Calculated properties

At the PET-MAD-S 1.6 (machine-learned potential) level, Ti2WSi2 (space group P4/mbm) shows a shear modulus (Hill average) of 117.4 GPa, a Young's modulus (Hill average) of 286.8 GPa, an elastic constant C11 of 361.1 GPa, an elastic constant C12 of 135.7 GPa, an elastic constant C13 of 84.74 GPa and an elastic constant C33 of 251.8 GPa. At the PET-OMAD-S (machine-learned potential) level, Cu4Si (space group I4/m) shows an elastic constant C44 of 68.45 GPa, a Poisson's ratio (Hill average) of 0.361, a longitudinal speed of sound in a polycrystal of 5.043 km/s, a transverse speed of sound in a polycrystal of 2.349 km/s and an elastic Debye temperature of 349.2 K. According to r2SCAN+rVV10, Mo_Co in CsCl-type cobalt monosilicide (1 out of 16) has a density of states within about 0.4 eV of the Fermi level of 0.289 states/eV per atom, a spin polarisation near the Fermi level of -15.96 %, a net spin moment of the cell of 12.69 μB and a largest spin moment on one atom of 1.000 μB. At the rSCAN level, BiMg2PO6 (space group Cmcm, No. 63) shows a calculated band gap of 4.29 eV. According to r2SCAN meta-GGA, the (110) surface of ZrCoNiSn (space group F-43m) (11.0 Å film) has a surface energy of 1.48 J/m². According to HSE06 hybrid DFT, BiCuSr (11-20) (space group P-6m2, No. 187) (film 9.1 angstroms in thickness) has a calculated smallest direct gap of 0.385 eV. According to WC, Te_Se (site 1 of 2) in a sheet of ZrSe2I2 (1 out of 12) (remark: doubtful) has an ionization potential of 5.80 eV. At the HSE06 hybrid DFT level, Ba2SiSe3S (space group P2_1, No. 4) shows a volume of 30.0 Å³ per atom. At the HSE06 hybrid DFT level, Ir3Mn2CrTi6 (space group Cmmm, No. 65) shows a volume of 13.9 Å³ per atom. According to BEEF-vdW, a neutral Cu vacancy (site 1 of 2) in SrCu (space group Pnma) (32-atom cell, Cu-rich) (remark: doubtful: it includes the strain energy of another functional's geometry) has a defect formation energy of 0.43 eV. According to GGA-PBEsol, the (100) surface of Pd2CuIn (space group I4/mmm) (6.1 Å film) has a surface energy of 1.51 J/m². At the r2SCAN meta-GGA level, the (10-10) surface of Ga3N2P (space group P31m) (5.1 Å film) shows a surface energy of 0.96 J/m². At the GGA-PBEsol level, Ni4MgP2 (11-20) (space group R-3m, No. 166) (film 3.8 angstroms in thickness) shows a surface energy of 1.58 J/m². According to GGA-PBEsol, Rh_Ag in silver(I) tricyanomethanide (space group Ima2, No. 46) (dopant: Rh, 16.7%) has a net spin moment of the cell of 2 μB and a largest spin moment on one atom of 1.478 μB. At the r2SCAN+SOC level, the (110) surface of YZr2Ga (space group Cmcm) (8.3 Å film) shows a density of states within about 0.2 eV of the Fermi level of 1.011 states/eV per atom. According to GGA-PBEsol, YZrB4 (space group P6/mmm) has an elastic constant C33 of 393.4 GPa, an elastic constant C44 of 213.1 GPa, a Poisson's ratio (Hill average) of 0.133, a longitudinal speed of sound in a polycrystal of 9.170 km/s, a transverse speed of sound in a polycrystal of 5.966 km/s and an elastic Debye temperature of 878.9 K. According to GGA-PBEsol, FeCo (010) (space group Cmme, No. 67) (film 5.9 angstroms in thickness) has a net moment of 2.23 μB per atom. At the DFT-LDA level, PtCo2W (space group I-4m2, No. 119) shows a density of states within about 0.2 eV of the Fermi level of 1.119 states/eV per atom, a mean Fermi velocity of 2.260 10⁵ m/s, a spin polarisation near the Fermi level of -40.10 % and a largest spin moment on one atom of 0.822 μB. At the optB88-vdW level, Se substituting for O (site 3 of 3) in La3SnO3 (space group P-1) (1 in 12) (remark: doubtful: it includes the strain energy of another functional's geometry) shows a substitution energy of 3.53 eV. According to r2SCAN+rVV10, ScSnSbTe4 (space group Cm) has a volume of 31.5 Å³ per atom. At the MACE-MPA-0 (machine-learned potential) level, PdCa3 (100) (space group Pnma, No. 62) (film 7.7 angstroms in thickness) shows a surface energy of 0.52 J/m². At the GGA-PBEsol level, a (010)-oriented slab of silicon(IV) sulfide (approximately 12 Å thick, with O on the outermost S sites) shows an electron affinity of 3.93 eV. At the HISS level, the (110) surface of Pt3Ag2 (space group I4/mmm) (3.9 Å film) shows a work function of 5.25 eV. At the HSE06 hybrid DFT level, P_O (3-fold site) in a sheet of palladium(II) selenite (1 out of 18) (remark: doubtful: it relaxed to a cell whose proportions differ from the given one's by over 8%) shows a substitution energy of 0.78 eV.